Simulation summary

With PBEsol, we obtain for ordered BaNiSi₀.₂₅Ge₁.₇₅ (space group Cm) an average volume per atom of 20.8 A^3/atom.
Calculations on MnFe₅Co₂ (space group Cmm2) with MEAM (force field) yield an average volume per atom of 11.6 A^3/atom.
With PBEsol, we obtain for Na₅InO₄ (space group Pmmn) an average volume per atom of 15.3 A^3/atom.
With MACE-MPA-0 (machine-learned potential), we obtain for HfNiGe₂ (space group Pmn2₁) an average volume per atom of 16.2 A^3/atom.